| formula | space group | system | method | remark | result | experiment |
|---|---|---|---|---|---|---|
| MnRu4Ge3 | I4/mmm, #139 | aluminum dopant on a germanium site (14-fold site), 1/12 substitution | r2SCAN | doubtful: it includes the strain energy of another functional's geometry | substitutional energy -1.3 eV | - |
| Mg3Y3CuSi2 | P-62m | (10-10) surface, 18.5 Å film | SOGGA | - | calculated band-gap energy 0.0 eV | - |
| Ta5VCN5 | P3m1 | neutral C vacancy, 48-atom cell, from the pure elements | PET-MAD-S 1.6 (machine-learned potential) | - | ΔEf 2.0 eV | - |
| scheelite-type barium tungstate(001) surface | - | 12.5 Å thick film | rSCAN | - | valence band maximum below the vacuum level 7.3 eV | - |
| Li4ZnN2 | R-3m, #166 | - | PBEsol | - | V/N 10 Å³ per atom | - |
| NiCu | C2/m | (001) surface, 12.7 Å film | PBEsol | - | net magnetic moment μ 0.1 μB/atom | - |
| red lead (Pb3O4) | - | thallium dopant on a lead site (3-fold site), 1/12 substitution | DD-RSH-CAM | - | calculated largest energy gap near the Fermi level 1.659 eV; calculated occupied-unoccupied gap 1.659 eV; total magnetic moment per cell 1 μ_B; maximum spin magnetic moment on a single atom 0.152 μ_B | undoped Pb3O4 (red lead, P42/mbc): band gap 2.25 eV |
| LaYAgZn | P4mm, #99 | - | HSE06 | doubtful: it includes the strain energy of another functional's geometry | formation enthalpy -0.3 eV atom⁻¹ | - |
| AgCu2AuSn2 | Cmcm, #63 | - | PBEsol | - | V/N 18 Å³ per atom | - |
| ScGeO | P4/nmm | Se substituting for O, 1 in 8 | r2SCAN | - | lattice constant a 3.811 Å; lattice parameter c 6.912 Å; mean dopant–neighbour distance over the 4 closest atoms 2.432 Å; per-atom volume change ΔV/V0 7.043 % | - |
| TiSi (titanium monosilicide) | Cmmm, #65 | (010) facet, 8.3 Å thick film | r2SCAN | - | E_vac − EF 3.5 eV | - |
| Mo4Se6TeS | P1, #1 | - | rVV10 | - | formation enthalpy -0.5 eV atom⁻¹ | - |